Within r²SCAN+rVV10, HgSbAs (space group R3m) is found to have a spin polarisation of the current, negative for the minority spin of 0.00 %, a root-mean-square Fermi velocity of 6.24 10⁵ m/s, a lowest plasma frequency of any direction of 2.37 eV, a resistivity times mean free path of 51.0 10⁻¹⁶ Ω m², a resistivity times mean free path, along the best axis of 43.2 10⁻¹⁶ Ω m² and a resistivity times mean free path, along the worst axis of 56.0 10⁻¹⁶ Ω m².
Sn3GaSr4 (space group Pmm2, no. 25) was studied in r²SCAN+rVV10, where its spin polarisation of the current, negative for the minority spin equals 0.00 %, its root-mean-square Fermi velocity equals 4.50 10⁵ m/s, its lowest plasma frequency of any direction equals 0.59 eV, its resistivity times mean free path equals 54.8 10⁻¹⁶ Ω m², its resistivity times mean free path, along the best axis equals 27.7 10⁻¹⁶ Ω m² and its resistivity times mean free path, along the worst axis equals 386.7 10⁻¹⁶ Ω m².
Within r2SCAN, InBa3 (space group Pnma, no. 62) is found to have a spin polarisation of the current, negative for the minority spin of -97 %, a lowest plasma frequency of any direction of 0.56 eV, a highest plasma frequency of any direction of 0.71 eV, a resistivity times mean free path of 213.2 10⁻¹⁶ Ω m², a resistivity times mean free path, along the best axis of 169.8 10⁻¹⁶ Ω m² and a resistivity times mean free path, along the worst axis of 251.4 10⁻¹⁶ Ω m².
Within r2SCAN, Zr3HfO (space group P-1, no. 2) is found to have a spin polarisation of the current, negative for the minority spin of 0.00 %, a lowest plasma frequency of any direction of 2.04 eV, a highest plasma frequency of any direction of 2.61 eV, a resistivity times mean free path of 28.4 10⁻¹⁶ Ω m², a resistivity times mean free path, along the best axis of 22.1 10⁻¹⁶ Ω m² and a resistivity times mean free path, along the worst axis of 33.7 10⁻¹⁶ Ω m².
Within r2SCAN, Ag4SbSe5 (space group I4/m, no. 87) is found to have a spin polarisation of the current, negative for the minority spin of 0.00 %, a lowest plasma frequency of any direction of 3.07 eV, a highest plasma frequency of any direction of 4.72 eV, a resistivity times mean free path of 18.6 10⁻¹⁶ Ω m², a resistivity times mean free path, along the best axis of 12.5 10⁻¹⁶ Ω m² and a resistivity times mean free path, along the worst axis of 24.7 10⁻¹⁶ Ω m².
Within r²SCAN+rVV10, Sc3S2 (space group R-3m, no. 166) is found to have a spin polarisation of the current, negative for the minority spin of 25 %, a root-mean-square Fermi velocity of 3.16 10⁵ m/s, a lowest plasma frequency of any direction of 2.58 eV, a resistivity times mean free path of 25.8 10⁻¹⁶ Ω m², a resistivity times mean free path, along the best axis of 24.8 10⁻¹⁶ Ω m² and a resistivity times mean free path, along the worst axis of 28.2 10⁻¹⁶ Ω m².
RhY (space group Cmcm, no. 63) was studied in r²SCAN+rVV10, where its spin polarisation of the current, negative for the minority spin equals 0.00 %, its root-mean-square Fermi velocity equals 4.71 10⁵ m/s, its lowest plasma frequency of any direction equals 1.71 eV, its resistivity times mean free path equals 52.6 10⁻¹⁶ Ω m², its resistivity times mean free path, along the best axis equals 35.9 10⁻¹⁶ Ω m² and its resistivity times mean free path, along the worst axis equals 83.9 10⁻¹⁶ Ω m².
HgRb2AsBr6 (space group Fm-3m, no. 225) was studied in r²SCAN+rVV10, where its spin polarisation of the current, negative for the minority spin equals 0.00 %, its root-mean-square Fermi velocity equals 7.38 10⁵ m/s, its lowest plasma frequency of any direction equals 2.80 eV, its resistivity times mean free path equals 47.6 10⁻¹⁶ Ω m², its resistivity times mean free path, along the best axis equals 47.6 10⁻¹⁶ Ω m² and its resistivity times mean free path, along the worst axis equals 47.6 10⁻¹⁶ Ω m².
Within r2SCAN, Pt3Au (space group Pm-3m) is found to have a spin polarisation of the current, negative for the minority spin of 0.00 %, a lowest plasma frequency of any direction of 6.89 eV, a highest plasma frequency of any direction of 6.89 eV, a resistivity times mean free path of 6.5 10⁻¹⁶ Ω m², a resistivity times mean free path, along the best axis of 6.5 10⁻¹⁶ Ω m² and a resistivity times mean free path, along the worst axis of 6.5 10⁻¹⁶ Ω m².
Within r2SCAN, W3MgN4 (space group Pm-3m, no. 221) is found to have a spin polarisation of the current, negative for the minority spin of 0.00 %, a lowest plasma frequency of any direction of 6.51 eV, a highest plasma frequency of any direction of 6.51 eV, a resistivity times mean free path of 7.8 10⁻¹⁶ Ω m², a resistivity times mean free path, along the best axis of 7.8 10⁻¹⁶ Ω m² and a resistivity times mean free path, along the worst axis of 7.8 10⁻¹⁶ Ω m².
InZr2C MAX phase (space group P6_3/mmc, no. 194) was studied in r2SCAN, where its spin polarisation of the current, negative for the minority spin equals 0.00 %, its lowest plasma frequency of any direction equals 1.81 eV, its highest plasma frequency of any direction equals 4.51 eV, its resistivity times mean free path equals 21.7 10⁻¹⁶ Ω m², its resistivity times mean free path, along the best axis equals 16.0 10⁻¹⁶ Ω m² and its resistivity times mean free path, along the worst axis equals 76.1 10⁻¹⁶ Ω m².
Within r2SCAN, HfSc4N4 (space group R-3m, no. 166) is found to have a spin polarisation of the current, negative for the minority spin of 0.00 %, a lowest plasma frequency of any direction of 1.80 eV, a highest plasma frequency of any direction of 4.20 eV, a resistivity times mean free path of 16.7 10⁻¹⁶ Ω m², a resistivity times mean free path, along the best axis of 12.4 10⁻¹⁶ Ω m² and a resistivity times mean free path, along the worst axis of 55.7 10⁻¹⁶ Ω m².